DFT results

rhombohedral ErCo12B6 (R-3m)
functional: DFT-r2SCAN
ρλ along the worst axis: 17.2 ×10⁻¹⁶ Ω m²
transport spin polarization: 53 %

tetragonal K3PaTe8 (I-42m)
functional: r²SCAN+rVV10
formation energy relative to the convex hull: 61 meV atom⁻¹
energy of cohesion: 3.26 eV atom⁻¹
density: 4.81 g cm⁻³
spin-orbit-corrected formation energy per atom: -0.798 eV atom⁻¹

cubic Ti2MoIr (Fm-3m)
functional: DFT-r2SCAN
DOS at the Fermi level (SOC included): 0.90 per eV per atom

monoclinic NH4NbO(C2O4)2·4H2O (P21/m)
functional: r²SCAN+rVV10
energy separation between the two highest valence bands: 0.00 eV

LaCu2Ge3 (I4/mmm)
functional: DFT-r2SCAN
closest Cu–Ge contact distance: 2.44 Å
closest La–Ge contact distance: 3.19 Å

Y3Au2Al7 (R-3m)
functional: DFT-r2SCAN
real part ε_1 of the complex permittivity for 633 nm light: 0.38
imaginary permittivity ε″ at 633 nm: 28

triclinic C15H17ClN2O (P-1)
functional: r²SCAN+rVV10
elastic tensor component C44: 12.2 GPa
elastic tensor component C55: 3.1 GPa
elastic tensor component C66: 1.2 GPa
elastic tensor component C14: -1.5 GPa
elastic tensor component C15: -1.5 GPa
elastic tensor component C16: -0.5 GPa

cubic NbRuZn4 (F-43m)
functional: DFT-r2SCAN
formation energy from the elements: -0.1 eV atom⁻¹

C26H20N2O2S4 (P-1)
functional: r²SCAN+rVV10
a-axis hole effective mass: 1.4 m0
effective hole mass along a direction 16 degrees from the crystallographic b axis: 39 m0

orthorhombic Ba2InAlSe5 (Cmc21)
functional: r²SCAN+rVV10
m_e* (DOS): 0.35 m0
effective conduction band density of states (300 K): 5.1e+18 per cm³
CB1–CB2 separation: 0.32 eV
effective hole mass: 1.4 m0
DOS effective mass m*_DOS (holes): 1.6 m0
N_v at 300 K: 5.1e+19 per cm³

K3Gd(BH4)6 (P21/c)
functional: DFT-HSE06
theoretical E_g: 6.2 eV

monoclinic Ba4CuInS6 (P21/c)
functional: DFT-HSE06
theoretical E_g: 2.5 eV

rhombohedral Li3U3S8 (R-3m)
functional: DFT-r2SCAN
saturation magnetization: 0.17 T
spin polarization ratio at the Fermi level: 100 %

hexagonal Pt2InBi (P-6m2)
functional: DFT-r2SCAN
remark: metallic, and in good metals electrons carry most of the heat
B/G: 3.16
speed of longitudinal sound waves: 3.61 km s⁻¹
transverse elastic wave velocity v_t: 1.70 km s⁻¹
average speed of sound: 1.91 km s⁻¹
Debye temperature θ_D: 205 K
minimum lattice contribution to the thermal conductivity: 0.50 W/(m K)

trigonal SrAlOsO6 (P312)
functional: r²SCAN shifted to the HSE06 gap
theoretical offset of the absorption onset above the band gap: 0.07 eV
photon energy hν at the 10 per micron onset of direct absorption: 1.75 eV
absorption coefficient at 589 nm from direct transitions: 8.6 per μm
photovoltaic efficiency limit of a 0.5 μm film from direct optical transitions: 24.8 %

monoclinic Pd5Au2Zn2 (C2/m)
functional: DFT-r2SCAN
cell volume per atom: 15 Å^3/atom